First-principles data

We ran RPBE on a single W adatom on Cu(111) with Mo in a quarter of its top layer (remark: the same calculation in r2SCAN+rVV10 missed its lab check on metal adatoms; a lower site may have been missed; the adatom is metastable, as it's lower once it enters or rearranges the surface; the adatom is partly embedded, or the surface buckles under it; the added element's arrangement is assumed) and found that its adsorption energy relative to the free atom (negative = bound) is -4.813 eV.
When Y_1 on W(100) is calculated with PBEsol (remark: the same calculation in r2SCAN+rVV10 missed its lab check on metal adatoms), the adsorption energy relative to the free atom (negative = bound) is -5.830 eV.